Simulation summary

We ran r2SCAN+SOC on p-type transport in KSc2F7 (#65) (remark: The holes are so heavy that they may hop rather than move in bands, which the calculation assumes) and found that its 600 K Seebeck coefficient when doped to 1e+18 carriers per cubic centimeter is 900 μV K⁻¹, its 600 K Seebeck coefficient when doped to 1e+19 carriers per cubic centimeter is 702 μV K⁻¹, its 600 K Seebeck coefficient when doped to 1e+20 carriers per cubic centimeter is 503 μV K⁻¹ and its 600 K Seebeck coefficient when doped to 1e+21 carriers per cubic centimeter is 305 μV K⁻¹. We ran DFT (r2SCAN) on MgZnO2 (#156) (at 600 K) and found that its 50% quantile of the κ_L-weighted phonon frequency distribution is 117 1/cm and its 90% quantile of the κ_L-weighted phonon frequency distribution is 374 1/cm. When infinite-layer SrCuO2 (P4/mmm) is calculated with hybrid DFT (HSE06), the optical permittivity ε_opt is 4.94, the index of refraction (n) is 2.22, the refractive index anisotropy (Δn) is 0.455, the reflectance in the transparent region below the gap is 0.144 and the high-frequency polarizability α_∞ is 7.13 Å³ per formula unit. When LaMnSbO (#129) is calculated with r2SCAN and HSE06, the ε_s is 20.